tetragonal Co3NbSi2 (P4/mmm, #123) by MACE-MPA-0 (machine-learned potential) => formation energy -0.47 eV per atom